Simulation summary

According to r²SCAN, Sc3As2 (Pnma) (at the r2SCAN equilibrium geometry, lattice constants ordered b < a < c) has an average carrier speed at the Fermi level of 2.17 ×10⁵ m/s.

According to r²SCAN + spin-orbit coupling, AgTe3 (Im-3m) (crystal structure from r2SCAN) (remark: without dispersion, so weakly bound layers or chains may lie too far apart; the lattice has imaginary phonons at 295 K in one or more functionals) has an average carrier speed at the Fermi level of 10.6 ×10⁵ m/s.

According to PBEsol, Cu5Sn2Te7 (C2) (r2SCAN-optimized geometry with lattice parameters b < c < a) (remark: without dispersion, so weakly bound layers or chains may lie too far apart) has an average carrier speed at the Fermi level of 4.74 ×10⁵ m/s.

According to r²SCAN, A15 Mo3Pt (Pm-3n) (r2SCAN structure) (remark: the lattice has imaginary phonons at 295 K in one or more functionals) has an average carrier speed at the Fermi level of 4.44 ×10⁵ m/s.